First-principles data

Calculations on Ge₃Te₄ [No. 12] with r2SCAN+rVV10 yield a reflectance at 450 nm of 59 %, a reflectance at 550 nm of 52 %, a reflectance at 633 nm of 48 % and a reflectance at 650 nm of 47 %. With r2SCAN, we obtain for Pd4Ag3Au4 [Immm] a reflectance at 450 nm of 54 %, a reflectance at 550 nm of 55 %, a reflectance at 633 nm of 58 % and a reflectance at 650 nm of 59 %. With r2SCAN, we obtain for ZrTiNb [C2/m] a reflectance at 450 nm of 55 %, a reflectance at 550 nm of 58 %, a reflectance at 633 nm of 60 % and a reflectance at 650 nm of 61 %. Calculations on RuRh₄Pd [No. 123] with r2SCAN yield a reflectance at 450 nm of 77 %, a reflectance at 550 nm of 79 %, a reflectance at 633 nm of 81 % and a reflectance at 650 nm of 82 %.